Task: estimate the r2SCAN+rVV10 result for Pbcn-phase HfO2 with Nd substituting 6.25% of the cations, compensated by O vacancies at 1.56% of O sites (in-plane lattice fixed to the polar phase's (001) plane at -2% biaxial strain, most stable orientation of this phase, one Hf30Nd2O63 special quasirandom structure).
Answer: effective CN of Nd 5.9, average bond length lav of Nd 2.333 Å, effective CN of Hf 5.7, average bond length lav of Hf 2.073 Å, effective CN of O 2.8 and average bond length lav of O 2.079 Å